Computed values

* Sr3SSe2 (P-3m1): r2SCAN+D3(BJ) (remark: without LO-TO splitting) top optical phonon 240 cm-1
* BeMgSe2 (P-4m2): DFT (PBEsol) energy of formation -0.9 eV/atom
* PdAuAgIn (I-4m2): hybrid DFT (HSE06) volume 18 Å³/atom
* Au (Fm-3m): DFT (PBEsol) electron-phonon coupling constant λ 0.168, electrons' mean free path at 300 K 36.20 nm; vs experiment: electron–phonon coupling constant 0.13 (femtosecond pump-probe reflectivity)